Ru(0001) with a (2×2) O adlayer at quarter-monolayer coverage in hcp hollows, band of the umbrella of CH3 bonded to Si (3 modes per cell) at the reacting site after the step SiMe3(NMe2) → SiMe3* + NMe2*, supercell cross-section 1.0 nm²; r2SCAN+rVV10 (remark: such values missed their lab check in r2SCAN+rVV10; the product may have lower forms); lowest harmonic frequency in the band 1257 cm^-1; harmonic frequency ω of the band's highest-frequency mode 1267 cm^-1
α-cristobalite SiO2(101) with 4.9 single silanols per nm², band of the antisymmetric C-H stretch of CH3 bonded to C (12 modes per cell) at the reacting site after the step O-H* + Hf(OiPr)4 → O-Hf(OiPr)3* + iPrOH, 1.6 nm² cell; r2SCAN+rVV10 (remark: such values missed their lab check in r2SCAN+rVV10; the product may have lower forms); lowest harmonic frequency in the band 3084 cm^-1; harmonic frequency ω of the band's highest-frequency mode 3117 cm^-1
otherwise H-covered Si(001)-2×1, band of the bend of SiH bonded to three Si (2 modes per cell) at the reacting site after the step H2O(g) → OH* + H* (at the two atoms of one dimer (bare Si and bare Ge)), 2.4 nm² cell; r2SCAN+rVV10 (remark: the product may have lower forms); lowest harmonic frequency in the band 614 cm^-1; harmonic frequency ω of the band's highest-frequency mode 626 cm^-1
NH2/NH-terminated β-Si3N4(0001) (6.0 NH2 nm⁻², 6.0 NH nm⁻²), band of the Si-N stretch of NH2 bonded to Hf and Si (3 modes per cell) at the reacting site after the step N-H* + HfI4 → N-HfI3* + HI, supercell cross-section 1.5 nm²; r2SCAN+rVV10 (remark: such values missed their lab check in r2SCAN+rVV10; the product may have lower forms); lowest harmonic frequency in the band 771 cm^-1; harmonic frequency ω of the band's highest-frequency mode 831 cm^-1; ν̃_harm (E ⊥ surface) 826 cm^-1; harmonic frequency ω as probed by a surface-parallel IR field 812 cm^-1
hydroxylated hexagonal La2O3(0001), with 10.0 OH per nm², band of the antisymmetric C-H stretch of CH3 bonded to Si (6 modes per cell) at the reacting site after the step O-H* + SiMe3(NMe2) → O-SiMe3* + HNMe2, 1.2 nm² cell; r2SCAN+rVV10 (remark: such values missed their lab check in r2SCAN+rVV10; one of several forms of this termination; the product may have lower forms); lowest harmonic frequency in the band 3063 cm^-1; harmonic frequency ω of the band's highest-frequency mode 3091 cm^-1; ν̃_harm (E ⊥ surface) 3086 cm^-1; harmonic frequency ω as probed by a surface-parallel IR field 3074 cm^-1
bare GaN(10-10) surface, band of the umbrella of CH3 bonded to Si (3 modes per cell) at the reacting site after the step SiMe3(NMe2) → SiMe3* + NMe2*, supercell cross-section 1.0 nm²; r2SCAN+rVV10 (remark: the product may have lower forms); lowest harmonic frequency in the band 1245 cm^-1; harmonic frequency ω of the band's highest-frequency mode 1269 cm^-1; ν̃_harm (E ⊥ surface) 1269 cm^-1; harmonic frequency ω as probed by a surface-parallel IR field 1251 cm^-1
4H-SiC(0001) with 1 ML of OH atop the surface Si atoms, band of the O-H stretch of hydrogen-bonded OH bonded to Si (7 modes per cell) at the reacting site before the step O-H* + Hf(NMe2)4 → O-Hf(NMe2)3* + HNMe2, supercell cross-section 1.0 nm²; r2SCAN+rVV10 (remark: an idealized termination); lowest harmonic frequency in the band 3639 cm^-1; harmonic frequency ω of the band's highest-frequency mode 3660 cm^-1
hydroxylated α-Al2O3(0001) with a bridging OH density of 15.3 nm⁻², band of the O-H stretch of hydrogen-bonded OH bonded to two Al (the lower in wavenumber of 2 such; 2 modes per cell) at the reacting site before the step O-SiMe3* + TiCl4 → O-TiCl3* + SiMe3Cl (earlier: SiMe3(NMe2) binds at O-H and loses NMe2 as HNMe2), supercell cross-section 1.4 nm²; r2SCAN+rVV10 (remark: such values missed their lab check in r2SCAN+rVV10); lowest harmonic frequency in the band 3588 cm^-1; harmonic frequency ω of the band's highest-frequency mode 3596 cm^-1
clean W(110) surface, band of the antisymmetric C-H stretch of CH3 bonded to Si (2 modes per cell) at the reacting site after the step SiMe3(NMe2) → SiMe3* + NMe2*, supercell cross-section 1.1 nm²; r2SCAN+rVV10 (remark: such values missed their lab check in r2SCAN+rVV10; the product may have lower forms); lowest harmonic frequency in the band 3082 cm^-1; harmonic frequency ω of the band's highest-frequency mode 3111 cm^-1
bare Rh(111), band of the antisymmetric deformation of CH3 bonded to C (the higher in wavenumber of 2 such; 3 modes per cell) at the reacting site after the step ZnEt2 → ZnEt* + Et*, 1.0 nm² cell; r2SCAN+rVV10 (remark: such values missed their lab check in r2SCAN+rVV10; the product may have lower forms); lowest harmonic frequency in the band 1448 cm^-1; harmonic frequency ω of the band's highest-frequency mode 1479 cm^-1
saturated AlN(10-10) with one Al–NH2 bond per topmost Al and one N–H bond per topmost N, band of the Al-N stretch of NH2 bonded to Al (mixed with the rock of NH2 bonded to Al; motion of the slab's own bonds; 5 modes per cell) at the reacting site after the step N-H* + MoO2Cl2 → N-MoO2Cl* + HCl, supercell cross-section 0.9 nm²; r2SCAN+rVV10 (remark: the product may have lower forms); lowest harmonic frequency in the band 724 cm^-1; harmonic frequency ω of the band's highest-frequency mode 763 cm^-1; ν̃_harm (E ⊥ surface) 756 cm^-1; harmonic frequency ω as probed by a surface-parallel IR field 744 cm^-1
amorphous HfO2 with 6.7 OH per nm², band of the antisymmetric C-H stretch of CH3 bonded to Si (6 modes per cell) at the reacting site after the step O-H* + SiMe3(NMe2) → O-SiMe3* + HNMe2, 1.2 nm² cell; r2SCAN+rVV10 (remark: such values missed their lab check in r2SCAN+rVV10; one small patch, and a learned potential made the glass; the product may have lower forms); lowest harmonic frequency in the band 3068 cm^-1; harmonic frequency ω of the band's highest-frequency mode 3096 cm^-1; ν̃_harm (E ⊥ surface) 3077 cm^-1; harmonic frequency ω as probed by a surface-parallel IR field 3088 cm^-1